BaPdGa6 (P4/mmm) / r2SCAN / ΔH$_{f}$ -0.50 eV/atom
trigonal tantalum vanadium bromide (TaVBr$_{6}$) (P$\bar{3}$1m) / r2SCAN+U+rVV10 / in-plane (ab) electron effective mass 4.6 m_0 / electron effective mass along c 3.6 m_0
triclinic calcium titanium oxide (CaTi$_{11}$O$_{20}$) (P$\bar{1}$) / r2SCAN+U / elastic stiffness C44 74.5 GPa / elastic stiffness C55 87.4 GPa / elastic stiffness C66 71.7 GPa / elastic stiffness C14 -0.9 GPa / elastic stiffness C15 -9.8 GPa / elastic stiffness C16 -5.3 GPa
trigonal Al$_{2}$Mg$_{2}$Se$_{3}$S$_{2}$ (P$\bar{3}$m1) / r2SCAN+rVV10 / DOS effective mass m$_{d}$* of the conduction band 1.3 m_0 / electron effective density of states (Nc) at 300 K 3.6e+19 cm^-3 / energy of the next conduction band above the lowest one 0.02 eV / valence-band hole effective mass 1.4 m_0 / hole DOS mass m$_{dh}$ 2.9 m_0 / effective DOS N$_{v}$ (T = 300 K) 1.2e+20 cm^-3